DFT results

When Lu₅Ni₂In₄ in Pbam (r2SCAN-relaxed structure, c < a < b) is calculated with r²SCAN + Boltzmann transport with a constant mean free path (remark: this method missed its lab check; so anisotropic that a polycrystal's value can lie far from the mean), the apparent carrier density 1/(e·abs(⟨RH⟩)) at 295 K is 1.84 ×10²² cm⁻³ and the Hall mobility per nanometre of carrier mean free path (T = 295 K) is 1.63 cm2/V·s.
When the reaction N2H4(g) → N2H3* + H* (dissociative adsorption; N2H3 goes to the Ga atom and H to the N atom) at two bonded surface atoms (bare Ga and bare N) on clean GaN(10-10) (1.32 nm² cell) is calculated with transition-state theory on r²SCAN+rVV10 (remark: this method missed its lab check on barriers), the log10(k/s⁻¹) from the adsorbed state at 700 °C is 10.3, the log10(k/s⁻¹) from the adsorbed state at 900 °C is 10.8 and the log10(k/s⁻¹) from the adsorbed state at 1100 °C is 11.2.
When substitutional Sb at a top-layer Al site of the Al-terminated θ-CuAl₂(001) surface is calculated with BEEF-vdW on rescaled rev-vdW-DF2 geometries (remark: the same calculation in rev-vdW-DF2 missed its lab check on pure metals), the ΔE for host + SbH₃(g) → host with Sb in place of one Al + 3/2 H₂(g) + Al(s) is -1.69 eV and the seg. energy (ref. like site at depth 4.7 Å, negative favors this site) is -1.31 eV.
We ran HSE06-D3(BJ)//r²SCAN+rVV10 on the reaction Ru(tmm)(CO)3 → Ru(tmm)(CO)2* + CO (Ru(tmm)(CO)3 = tricarbonyl(trimethylenemethane)ruthenium) at a full inhibitor layer of CF3COOH (bound by CF3COOH + NH2* → C2O2F3* + NH3; 3.4 per nm²) on a-Si₃N₄ slab terminated by NH₂ (4.3 nm⁻²) and NH (4.3 nm⁻²) (surface cell area 1.16 nm²) (remark: not checked against measurements; its edge-sharing tetrahedra may be unusually reactive; one patch of a glass that a learned potential made; the slab has a lower form) and found that its apparent barrier (transition state vs. separated reactants) is 1.98 eV, its energy barrier with respect to the adsorbed state is 2.42 eV, its transition-state destabilization by the inhibitor (positive if raised), inhibited minus uninhibited surface at their respective best sites is 1.14 eV, its ΔE, separated reactants → adsorbed products is 1.65 eV and its reaction energy between isolated reactants and isolated products is 1.77 eV.
When the point defect Mg_Al in sapphire (aluminum(III) oxide) (global-minimum configuration found for each charge state) is calculated with DD-r²SCAN (remark: the supercell may bias an open shell's anisotropy; not checked against measurements), the linear strain dependence of the formation energy under in-plane biaxial tension on (001), defect charge +1, Fermi level pinned at the valence band edge is -124 meV/%, the strain derivative of the defect formation energy for uniaxial stress along [100] (tensile strain positive), charge state +1, EF at the VBM, minimum over defect orientations is -72 meV/% and the max. dE_f/dε over orientations (uniaxial stress ∥ [100], tensile ε > 0, q = +1, EF = E_VBM) is -13 meV/%.
When F atom loss from gas-phase CF₃CH=CHCF₃ to form CF₃CHCHCF₂ (parent molecule: (E)-1,1,1,4,4,4-hexafluoro-2-butene) is calculated with PBE0-D3(BJ)//ωB97X-D3(BJ) (remark: not checked against measurements), the bond strength (BDE, 0 K) is 4.55 eV.
We ran r²SCAN on r²SCAN+rVV10 geometries on reacted acetic acid (turned into C3H7O2 (with CH3 from the slab, on Si)) on amorphous SiO2 with 2.1 OSiMe3 and 2.1 OH per nm² (at a coverage of 0.69/nm²) (remark: one small patch, and a learned potential made the glass; the surface is metastable, as it has a lower form; other products may be lower) and found that its change in the vacuum energy level from the adsorbate-free to the adsorbate-covered surface is 0.14 eV.
When the reaction In-O + H2O → In-OH + H-O of one molecule with one In-O bond in amorphous In2O3 (at one 2.02 Å bond picked for a low transition state, with the attacked In bonded to 6 O, and the leaving O to 3 In at angles of 98° and 138° to the bond) is calculated with r²SCAN+rVV10 (remark: a learned potential made the glass; other bonds change too; the attacked bond doesn't fully break), the zero-point contribution to the energy of reaction (referenced to the isolated molecule and pristine glass) is 0.06 eV.
When gaseous InMe2(iBu) is calculated with PBE0-D3(BJ), the dipole moment is 0.40 D, the orbital energy of the HOMO is -6.64 eV, the calculated HOMO-LUMO energy gap is 5.82 eV, the zero-point correction is 501.7 kJ mol⁻¹, the standard absolute molar entropy, 298 K is 465 J/(mol K) and the harmonic IR peak position of the most intense band is 3101 cm⁻¹.
We ran r²SCAN ΔSCF on the O atom (of those within 4 Å) whose 1s level changes most at interstitial H (charge -1) in amorphous InZnO_x (In/Zn = 1/3) (remark: not checked against measurements; a learned potential made the glass; without the cell's charged background, about 0.2 eV higher per unit of positive charge; some sites include a lasting rearrangement of the glass; most sites probably have a lower form) and found that its O 1s XPS binding-energy shift from the element's mean in the defect-free film (16-site average) is -0.31 eV, its Eb(O 1s, lowest of 16 sites) − Eb(O 1s, defect-free film mean) is -0.89 eV, its shift in O 1s core-electron binding energy (ΔCEBE) from the O average of the film without defects, maximum of 16 sites is 0.59 eV, its ΔBE(O 1s) vs. the defect-free film's O mean, avg. of the 5 sites bonded to 2 In + 2 Zn is -0.32 eV and its ΔBE(O 1s) vs. the defect-free film's O mean, avg. of the 8 sites bonded to 1 In + 3 Zn is -0.19 eV.
When an extra Cu atom in amorphous Ge2As3Se5 (charge 0, mean over cells' lowest sites) is calculated with DFT-r2SCAN (remark: a learned potential made the glass; the guest binds to a flaw of the glass in some cells; charge or spin leaves the guest in some cells), the Bader charge of Cu is 0.39 e and the M_tot is 1 μB.
We ran rev-vdW-DF2 on solid Ti(C11H21Si2)(C5H4SiMe3)Cl2 (C11H21Si2 has SMILES C[Si](C)(C)c1cc[c-]([Si](C)(C)C)c1, C5H4SiMe3 has SMILES C[Si](C)(C)c1cc[cH-]c1) (molecular crystal, space group P21/c, 4 formula units per primitive cell) and found that its density ρ is 1.294 g/cm3 and its cell edge length parallel to the unique axis is 18.440 Å.
We ran LAK on r²SCAN geometries on an O atom (bonded to 1 Ga and 3 Zn; 3.34 Å from the defect) at interstitial H (charge -1; as a hydroxyl; nearest metals Ga at 2.4 Å, Zn at 2.5 Å, Zn at 2.6 Å, Ga at 2.8 Å and Ga at 3.0 Å) in amorphous multicomponent oxide with In, Ga and Zn cations in a mole ratio of 1:1:4 (remark: such values missed their lab check; a learned potential made the glass; it may ionize in a larger cell; metals trap two of the electrons, and in HSE06 such forms are almost never as stable as charge +1) and found that its C_Q(¹⁷O) is -3.82 MHz.
We ran PBE0-D3(BJ) on the gas-phase reaction SbBr3 + H2O → SbBr2(OH) + HBr and found that its absolute value of the TS imaginary frequency is 456 cm⁻¹, its interatomic distance between oxygen and hydrogen in the transition state, for the bond that breaks is 1.333 Å, its interatomic distance between antimony and bromine in the transition state, for the bond that breaks is 3.237 Å, its d(Br-H) of the forming bond in the transition state is 1.595 Å and its d(Sb-O) of the forming bond in the transition state is 2.033 Å.
When an oxygen vacancy near the a-Al₂O₃/β-Ga₂O₃(2̄01) interface (3-coordinated site (all Al) in amorphous Al₂O₃, 2.6 Å away from interface 2) is calculated with HISS (remark: one site in one model; shallow levels aren't counted; includes a wider rearrangement of the stack; a lower structure may be missing), the stable charge with the Fermi level at the VBM of β-Ga2O3 is 2 e and the stable charge with the Fermi level at the CBM of β-Ga2O3 is 0.00 e.
We ran r²SCAN+rVV10 on HfO₂ (polar orthorhombic Pca2₁) doped with Ca on 3.12% of the cation sublattice and charge-balanced by vacancies on 1.56% of O sites (-1% biaxial strain relative to the polar phase's (111) plane, lowest-energy orientation for this phase, one Hf₃₁CaO₆₃ SQS cell) and found that its effective number of nearest neighbors of Ca is 5.9, its average bond length lav of Ca is 2.283 Å, its effective number of nearest neighbors of Hf is 6.7, its average bond length lav of Hf is 2.122 Å, its effective number of nearest neighbors of O is 3.4 and its average bond length lav of O is 2.123 Å.
When the reaction Si-H + H2O → Si-OH + H2 of one molecule with one Si-H bond in a-SiN:H with 20 at.% H (Si₄₄N₆₂H₂₆ model) (one site selected for low TS energy, d(Si–H) = 1.49 Å, attacked Si with 1 H and 3 N neighbors, leaving H with 1 Si) is calculated with transition-state theory on r²SCAN+rVV10 (remark: not checked against measurements; the glass is a bond-switching model; may be several orders of magnitude too high; no tunnelling or back reaction), the log₁₀ of the elementary-step rate constant in s⁻¹ once the molecule has reached the bond, at 25 °C is 6.5 and the reaction rate per bond at 25 °C in equilibrium with a gas reservoir at 1 bar (log10 of the value in s⁻¹) is -4.8.
We ran DFT-PBEsol on Si vacancy in CoSi in P213 (remark: the same calculation in r2SCAN missed its lab check on diffusion in compounds) and found that its effective energy of formation of the defect at 300 °C, stoichiometric crystal is 1.92 eV.
We ran PBE0-D3(BJ)/SMD//B3LYP-D4 on the aqueous cleavage of the Si-N bond of Si(NHSiH3)2(OH)-NHSiH3 (a cluster model of silicon nitride) by HF with H3O⁺ (3 further explicit waters, etchant at 1 mol/L, its parts already together, an alternative to the lowest path found, associative path) (remark: this method missed its lab check; ωB97M-V's Si-N barriers are far below those from measured etch rates) and found that its free energy of activation ΔG_act (25 °C, max. rise from reactants or any prior minimum) is 40.3 kJ mol⁻¹.
When an O atom (bonded to 1 In, 1 Ga and 2 Zn; to 2 In and 2 Zn without the defect; 2.26 Å from the defect) at an O vacancy (charge +2; the missing O was bonded to 2 Ga and 1 Zn; nearest metals Zn at 2.3 Å, Ga at 2.5 Å, Ga at 2.7 Å, In at 3.3 Å and Ga at 3.8 Å) in low-density amorphous structure of InGaZnO₄ at 5.24 grams per cubic centimetre is calculated with DFT-r2SCAN (remark: such values missed their lab check; a learned potential made the glass; includes a lasting rearrangement of the glass), the C_Q(¹⁷O) is 2.18 MHz and the EFG asymmetry parameter η is 0.52.
We ran harmonic transition-state theory on r²SCAN+rVV10//rev-vdW-DF2 on the reaction Si2H6* + F* → SiH3SiH2* + HF* on Si-terminated IrSi(011) (axes b < a < c) (remark: the same calculation in rev-vdW-DF2 missed its lab check on barriers; the path may rise further; only an estimate, as no saddle converged) and found that its log10 of the forward rate constant in s⁻¹ at 200 °C, per site at unit coverages is 8.6, its log10 of the forward rate constant in s⁻¹ at 300 °C, per site at unit coverages is 9.2 and its log10 of the forward rate constant in s⁻¹ at 400 °C, per site at unit coverages is 9.6.
We ran r²SCAN+rVV10 on Sn-doped m-Hf₀.₅Zr₀.₅O₂ (P21/c), 6.25 cat% Sn (+2% biaxial strain relative to the polar phase's (001) plane, lowest-energy orientation for this phase, one Hf₁₅Zr₁₅Sn₂O₆₄ SQS cell) and found that its density ρ is 7.901 g/cm3 and its effective polar optical phonon frequency is 344 cm⁻¹.
When a single Ru adatom on W(110) with Ti in a quarter of its top layer is calculated with DFT-PBEsol (remark: not checked against measurements; the added element's arrangement is assumed), the surface migration energy by the hopping mechanism, easiest direction is 1.118 eV.
When gaseous Co(CH3)(CO)2 is calculated with r²SCAN-D4//ωB97X-D3(BJ) (remark: the singlet is spin-contaminated, so the true gap may be twice this), the E(singlet) − E(triplet) is 18.9 kJ mol⁻¹.